compound	system	method	remark	result
hydroxylated (101) face of α-cristobalite SiO₂ with 4.9 OH nm⁻² present as single silanols	band of the antisymmetric Si-O stretch of O bonded to two Si (one mode per cell) at the reacting site after the step O-SiMe3* + SiCl4 → O-SiCl3* + SiMe3Cl (earlier: SiMe3(NMe2) binds at O-H and loses NMe2 as HNMe2), in-plane cell area of 1.6 nm²	rev-vdW-DF2	such values missed their lab check in r2SCAN+rVV10; the product may have lower forms	harm. freq. 1093 cm^-1
monoclinic HfO2	Tc on Hf's site, charge 0, spin 3/2, about C1 symmetry, nucleus: Hf with 7 O at 2.04 to 2.22 Å, 3.17 Å from the atom with the most spin	DFT-HSE06	hardly checked against measurements for such a metal; the isotropic part lacks core polarization	¹⁷⁷Hf principal hyperfine coupling constant (smallest in magnitude) 9.28 MHz; intermediate-magnitude principal value of the ¹⁷⁷Hf hyperfine tensor 9.74 MHz; ¹⁷⁷Hf principal hyperfine coupling constant (largest in magnitude) 10.9 MHz